DFT results

## amorphous InGaZnO4 (cooled at 3 K/ps), O atom (of a hydroxyl; neighbours Zn at 2.11 Å (which has 5 O), In at 2.24 Å (6 O), Zn at 2.48 Å (5 O); H at 0.988 Å; 0.99 Å from the defect) at interstitial H (charge -1; as a hydroxyl; nearest metals In at 2.5 Å, In at 2.5 Å, In at 2.7 Å, Zn at 2.8 Å and Zn at 2.8 Å)
HSE06 on r2SCAN geometries results
remark: such values missed their lab check; a learned potential made the glass; it may ionize in a larger cell; metals trap two of the electrons, and in HSE06 such forms are almost never as stable as charge +1; includes a lasting rearrangement of the glass
¹⁷O C_Q: -5.29 MHz
quadrupolar asymmetry: 0.71